DFT results

Task: estimate the PBEsol result for MgZn2S2Se (I-4m2).
Answer: static dielectric constant 8.6

Task: estimate the PBEsol result for ScInGaN3 (No. 156).
Answer: static dielectric constant 47.0

Q: What does PBEsol give for Mg3P2 (P-3m1)?
A: The static dielectric constant is 21.0.

Q: What does PBEsol give for MgZn2Se3 (No. 119)?
A: The static dielectric constant is 9.2.

Task: estimate the PBEsol result for MgCdHgS3 (No. 156) (remark: doubtful).
Answer: static dielectric constant 12.0

Task: estimate the PBEsol result for ordered Sc0.5In0.5N (No. 115).
Answer: static dielectric constant 12.3

Q: What does PBEsol give for GeO2 (No. 141)?
A: The static dielectric constant is 11.7.
In the lab, GeO2 (phase not stated) shows a static permittivity of 7.44 (in the basal plane, 298 K, infrared).

Q: What does PBEsol give for YGaN2 (No. 122)?
A: The static dielectric constant is 20.7.

Task: estimate the PBEsol result for CdTe (remark: doubtful).
Answer: static dielectric constant 12.6
When it is measured, the static permittivity is 10.2 (zincblende, 300 K).

Task: estimate the PBEsol result for NaPCO (No. 160).
Answer: static dielectric constant 9.7

Task: estimate the PBEsol result for AlSb.
Answer: static dielectric constant 13.2
As measured, AlSb (F-43m) has a static permittivity of 11 (300 K).

Task: estimate the PBEsol result for SrPb3F8 (No. 221).
Answer: static dielectric constant 21.7

Q: What does PBEsol give for B1 SrS?
A: The static dielectric constant is 11.5.
Experiment gives it a static permittivity of 9.4.

Q: What does PBEsol give for half-Heusler TiCoAs?
A: The static dielectric constant is 29.1.

Q: What does PBEsol give for ordered In0.25Sc0.25Al0.5N (No. 82)?
A: The static dielectric constant is 10.8.

Task: estimate the PBEsol result for GaBP2 (R3m) (remark: doubtful).
Answer: static dielectric constant 11.6

Task: estimate the PBEsol result for InAl2P2As (No. 119).
Answer: static dielectric constant 11.9

Task: estimate the PBEsol result for MgAl2Se4 spinel.
Answer: static dielectric constant 11.7

Task: estimate the PBE result for Na8SO3 (No. 221).
Answer: static dielectric constant 8.8

Q: What does PBEsol give for HgMg2S3 (No. 156) (remark: doubtful)?
A: The static dielectric constant is 10.1.

Task: estimate the LDA result for rock-salt BaS (Fm-3m) (at 1 GPa).
Answer: static dielectric constant 13.8
Measurements on BaS (Fm-3m) at ambient pressure find a static permittivity of 11.3.

Q: What does PBEsol give for MgZnSe2 (R-3m) (remark: doubtful)?
A: The static dielectric constant is 35.1.

Task: estimate the LDA result for ScAl2N3 (No. 119).
Answer: static dielectric constant 10.1

Task: estimate the PBEsol result for zinc-blende CdS (F-43m) (+1.5% biaxial strain in the (001) plane) (remark: doubtful).
Answer: static dielectric constant 10.0
Experimentally, unstrained CdS (P63mc) has a static permittivity of 9.53 (single crystal, SAW substrate).